Computed values

Formula & Symmetry & System & Functional & Result \\
\hline
Al₂Ta₂Ti & P4/mbm, no. 127 & - & SevenNet-l3i5 (machine-learned potential) & single-crystal elastic constant C44 100.8 GPa; VRH Poisson's ratio 0.333; longitudinal wave speed cL in a polycrystal 5.082 km/s; polycrystalline shear wave velocity 2.540 km/s; Debye temperature from elastic constants 329.2 K \\
ordered Ga₁.₅Al₀.₅NAs & Pm, no. 6 & biaxial ε∥ = +2%, (001) plane & r2SCAN & mean atomic volume 16.7 Å³/atom \\